First-principles data

Nb3GaC2 (space group P63/mmc, hexagonal) by DFT-PBEsol -> density of electronic states g(E) within roughly 0.4 eV on either side of the Fermi level 0.303 states/eV per atom, shear modulus (VRH average) 143.3 GPa, modulus of elasticity (Hill average) 353.5 GPa, stiffness matrix element C11 414.9 GPa, stiffness matrix element C12 116.8 GPa, stiffness matrix element C13 143.4 GPa
Ir3RuSe8 (space group R-3, rhombohedral) by DFT (LDA) -> density of electronic states g(E) within roughly 0.4 eV on either side of the Fermi level 0.643 states/eV per atom
Sb3Ga3N5As (space group P3m1, trigonal), at 2 GPa by DFT (LDA) -> density of electronic states g(E) within roughly 0.4 eV on either side of the Fermi level 0.225 states/eV per atom
Ru6Cu2IrCo6 (space group Cm, monoclinic), +0.8% uniaxial strain along [001] by HISS (remark: not the ground state) -> density of electronic states g(E) within roughly 0.4 eV on either side of the Fermi level 0.417 states/eV per atom, spin polarization near EF -27.54 %, max. atomic spin moment ms 2.406 Bohr magnetons
ReWSe4 (space group P-3m1, trigonal) by r²SCAN+SOC (remark: doubtful: a missing or small moment may come from starting with too little spin, or none) -> density of electronic states g(E) within roughly 0.4 eV on either side of the Fermi level 0.462 states/eV per atom
CaCu2O3 (space group Pmmn), -1.5% uniaxial strain along [100] by DFT-r2SCAN -> density of electronic states g(E) within roughly 0.4 eV on either side of the Fermi level 0.279 states/eV per atom, energy difference ΔE with respect to the unstrained lattice 1.327 meV atom⁻¹, uniaxial stress (+ tensile, − compressive) -2.111 GPa
Y3Cu4Ge4 (space group Immm) by DFT-HSE06 (remark: doubtful: the average over energy may be far from the value at the Fermi level itself, and can even change the other way) -> density of electronic states g(E) within roughly 0.4 eV on either side of the Fermi level 0.178 states/eV per atom
Nb4CoPt3Si4 (space group Pm, monoclinic) by vdW-DF -> density of electronic states g(E) within roughly 0.4 eV on either side of the Fermi level 0.574 states/eV per atom
SrNi2Ge2 (space group I4/mmm, tetragonal) by DFT-r2SCAN -> density of electronic states g(E) within roughly 0.4 eV on either side of the Fermi level 0.612 states/eV per atom
TiSn3S4Te4 (space group C2, monoclinic) by DFT-HSE06 -> density of electronic states g(E) within roughly 0.4 eV on either side of the Fermi level 0.239 states/eV per atom
Ag4SiCSe6 (space group Pm, monoclinic) by DFT (LDA) (remark: doubtful: it relaxed to a cell whose proportions differ from the given one's by over 8%) -> density of electronic states g(E) within roughly 0.4 eV on either side of the Fermi level 0.134 states/eV per atom
Ta4Pd4AgAu3 (space group C2, monoclinic) by WC -> density of electronic states g(E) within roughly 0.4 eV on either side of the Fermi level 0.475 states/eV per atom
MoCo2 (space group I41/amd) by SOGGA -> density of electronic states g(E) within roughly 0.4 eV on either side of the Fermi level 1.216 states/eV per atom
WHf3S4Se4 (space group R3m, rhombohedral) by DFT-r2SCAN -> density of electronic states g(E) within roughly 0.4 eV on either side of the Fermi level 0.377 states/eV per atom
Ni2Fe2Co2Pd (space group Cm, monoclinic), R3m order with 25% unlike pairs by DFT-HSE06 (remark: doubtful: the cells may be in different spin or electronic states, so their differences needn't come from the stated change) -> density of electronic states g(E) within roughly 0.4 eV on either side of the Fermi level 0.382 states/eV per atom, spin polarization near EF -43.27 %, max. atomic spin moment ms 3.227 Bohr magnetons
Ta5Nb3N6 (space group C2/m, monoclinic) by DFT-r2SCAN -> density of electronic states g(E) within roughly 0.4 eV on either side of the Fermi level 0.327 states/eV per atom, shear modulus (VRH average) 167.6 GPa, modulus of elasticity (Hill average) 427.9 GPa, isotropic Poisson ratio (VRH) 0.276, polycrystalline longitudinal sound velocity 6.524 km s⁻¹, speed of sound (shear waves, polycrystal) 3.627 km s⁻¹